Computed values

Q: What does RPBE on rescaled rev-vdW-DF2 geometries give for outward migration of hydrogen at Ru(0001) (1.7 H atoms/nm², from the lowest-energy site at a depth of 2.15–4.3 Å to the lowest-energy site within 2.15 Å below the surface)?
A: The overall energy barrier without zero-point correction is 0.64 eV.

Q: What does r²SCAN+rVV10 on rescaled rev-vdW-DF2 geometries give for outward diffusion of O at the Ir(111) surface (the most weakly bound atom of an adsorbed layer of 5.2 O atoms/nm² (3 per cell), with the others left on the surface, from its most stable site up to 2.15 Å deep to that on the surface) (remark: not checked against measurements)?
A: The overall energy barrier without zero-point correction is 0.36 eV.